DFT results

We ran LAK on r2SCAN geometries on GaSb (F-43m) with Se on 6.25% of the Sb sites (1.1×10²¹ cm⁻³) (periodic array of neutral dopants, at the undoped r2SCAN+rVV10 lattice, no spin-orbit coupling) (remark: the same calculation in HSE06 missed its lab check) and found that its calculated change in the band gap (undoped host with as many electrons in jellium) is -0.008 eV.
When a surface Ru atom (bonded to 4 H and 9 Ru, and to Si of the adsorbate; 0.3 Å above the adsorbate-free surface's top heavy atom; one of 2 alike) beside intact adsorbed SiH3(NMe2) on Ru(0001) with one fcc-bound H atom per top-layer Ru atom (0.99 nm⁻² coverage) is calculated with r2SCAN on r2SCAN+rVV10 geometries, the Bader charge of Ru (ground state) is 0.02 e and the Bader charge of Ru (with the core hole, counting its charge) is -0.27 e.
We ran DFT-HSE06 on Al_Hf-Si_Hf in monoclinic HfO2 (P21/c, monoclinic) (charge 0, spin 1/2, about C1 symmetry, nucleus: Al with 6 O at 1.86 to 2.01 Å, part of the defect, 4.95 Å from the atom with the most spin) (remark: a lower, rearranged state exists) and found that its quadrupole coupling eQVzz/h of ²⁷Al is 5.92 MHz, its field-gradient asymmetry η is 0.49 and its net spin on the atom (in its Voronoi cell) is 0.000 electrons.
When CH3O coadsorbed with acac on Rh(111) (acac preadsorbed at 1.3 nm⁻²) (1.57 nm² cell, acac: acetylacetonate) is calculated with rev-vdW-DF2 (remark: this method missed its lab check on clean surfaces), the formation energy (against CH4(g), H2O(g) and H2(g)) is 0.82 eV.